DFT results

When B2 IrAl [Pm-3m] is calculated with DFT (LDA), the attenuation length at a wavelength of 30.4 nm from time-dependent DFT is 23.2 nm, the attenuation length at a wavelength of 58.4 nm from time-dependent DFT is 7.2 nm, the reflectivity at 30.4 nm (TDDFT) is 1.04 % and the reflectivity at 58.4 nm (TDDFT) is 25.2 %. We ran DFT (LDA) on Li2SeCl6 [#162] and found that its attenuation length at a wavelength of 30.4 nm from time-dependent DFT is 296.5 nm, its attenuation length at a wavelength of 58.4 nm from time-dependent DFT is 9.6 nm, its reflectivity at 30.4 nm (TDDFT) is 0.36 %, its reflectivity at 58.4 nm (TDDFT) is 11.9 % and its α⁻¹(30.4 nm)/α⁻¹(58.4 nm) is 30.8. We ran DFT (LDA) on cubic perovskite KMgCl3 and found that its attenuation length at a wavelength of 30.4 nm from time-dependent DFT is 106.8 nm, its attenuation length at a wavelength of 58.4 nm from time-dependent DFT is 12.7 nm, its reflectivity at 30.4 nm (TDDFT) is 0.47 %, its reflectivity at 58.4 nm (TDDFT) is 5.2 % and its α⁻¹(30.4 nm)/α⁻¹(58.4 nm) is 8.4. When Li2MgSiS4 [I-4] is calculated with DFT-r2SCAN, the attenuation length at a wavelength of 30.4 nm from time-dependent DFT is 463.0 nm, the attenuation length at a wavelength of 58.4 nm from time-dependent DFT is 25.0 nm, the reflectivity at 30.4 nm (TDDFT) is 0.14 %, the reflectivity at 58.4 nm (TDDFT) is 6.2 % and the α⁻¹(30.4 nm)/α⁻¹(58.4 nm) is 18.5. We ran DFT (LDA) on BP5 [#38] and found that its attenuation length at a wavelength of 30.4 nm from time-dependent DFT is 193.2 nm, its attenuation length at a wavelength of 58.4 nm from time-dependent DFT is 23.4 nm, its reflectivity at 30.4 nm (TDDFT) is 0.31 %, its reflectivity at 58.4 nm (TDDFT) is 14.5 % and its α⁻¹(30.4 nm)/α⁻¹(58.4 nm) is 8.3. When Rb2SeCl6 [#225] is calculated with DFT (LDA), the attenuation length at a wavelength of 30.4 nm from time-dependent DFT is 98.6 nm, the attenuation length at a wavelength of 58.4 nm from time-dependent DFT is 8.1 nm, the reflectivity at 30.4 nm (TDDFT) is 0.50 %, the reflectivity at 58.4 nm (TDDFT) is 15.2 % and the α⁻¹(30.4 nm)/α⁻¹(58.4 nm) is 12.2. We ran DFT (LDA) on LuAlB4 [Cmmm] and found that its attenuation length at a wavelength of 30.4 nm from time-dependent DFT is 15.3 nm, its attenuation length at a wavelength of 58.4 nm from time-dependent DFT is 14.1 nm, its reflectivity at 30.4 nm (TDDFT) is 1.9 % and its reflectivity at 58.4 nm (TDDFT) is 22.3 %. When MoOsB4 [#187] is calculated with DFT (LDA), the attenuation length at a wavelength of 30.4 nm from time-dependent DFT is 14.5 nm, the attenuation length at a wavelength of 58.4 nm from time-dependent DFT is 5.9 nm, the reflectivity at 30.4 nm (TDDFT) is 1.65 % and the reflectivity at 58.4 nm (TDDFT) is 40.6 %. We ran DFT (LDA) on AlPS4 [#16] and found that its attenuation length at a wavelength of 30.4 nm from time-dependent DFT is 382.2 nm, its attenuation length at a wavelength of 58.4 nm from time-dependent DFT is 20.8 nm, its reflectivity at 30.4 nm (TDDFT) is 0.19 %, its reflectivity at 58.4 nm (TDDFT) is 7.4 % and its α⁻¹(30.4 nm)/α⁻¹(58.4 nm) is 18.3. We ran DFT (LDA) on Pt5TlAs [#123] and found that its attenuation length at a wavelength of 30.4 nm from time-dependent DFT is 9.9 nm, its attenuation length at a wavelength of 58.4 nm from time-dependent DFT is 6.5 nm, its reflectivity at 30.4 nm (TDDFT) is 2.31 % and its reflectivity at 58.4 nm (TDDFT) is 15.6 %. We ran DFT (LDA) on Mo2B [#87] and found that its attenuation length at a wavelength of 30.4 nm from time-dependent DFT is 5.9 nm, its attenuation length at a wavelength of 58.4 nm from time-dependent DFT is 5.7 nm, its reflectivity at 30.4 nm (TDDFT) is 4.01 % and its reflectivity at 58.4 nm (TDDFT) is 40.7 %. When CuAu-I-type MnIr is calculated with DFT-r2SCAN, the attenuation length at a wavelength of 30.4 nm from time-dependent DFT is 17.6 nm, the attenuation length at a wavelength of 58.4 nm from time-dependent DFT is 4.4 nm, the reflectivity at 30.4 nm (TDDFT) is 1.19 % and the reflectivity at 58.4 nm (TDDFT) is 27.6 %. We ran DFT (LDA) on Ra2Rh5B4 [#69] and found that its attenuation length at a wavelength of 30.4 nm from time-dependent DFT is 21.2 nm, its attenuation length at a wavelength of 58.4 nm from time-dependent DFT is 5.6 nm, its reflectivity at 30.4 nm (TDDFT) is 0.82 % and its reflectivity at 58.4 nm (TDDFT) is 20.3 %. When KEuS2 [R-3m] is calculated with DFT (LDA), the attenuation length at a wavelength of 30.4 nm from time-dependent DFT is 37.4 nm, the attenuation length at a wavelength of 58.4 nm from time-dependent DFT is 17.2 nm, the reflectivity at 30.4 nm (TDDFT) is 0.66 %, the reflectivity at 58.4 nm (TDDFT) is 2.3 % and the α⁻¹(30.4 nm)/α⁻¹(58.4 nm) is 2.2. We ran DFT (LDA) on MnIrS4 [#14] and found that its attenuation length at a wavelength of 30.4 nm from time-dependent DFT is 34.9 nm, its attenuation length at a wavelength of 58.4 nm from time-dependent DFT is 6.7 nm, its reflectivity at 30.4 nm (TDDFT) is 0.80 %, its reflectivity at 58.4 nm (TDDFT) is 32.5 % and its α⁻¹(30.4 nm)/α⁻¹(58.4 nm) is 5.2. We ran DFT (LDA) on WRu3B8 [Pmm2] and found that its attenuation length at a wavelength of 30.4 nm from time-dependent DFT is 23.1 nm, its attenuation length at a wavelength of 58.4 nm from time-dependent DFT is 5.8 nm, its reflectivity at 30.4 nm (TDDFT) is 1.05 % and its reflectivity at 58.4 nm (TDDFT) is 35.5 %.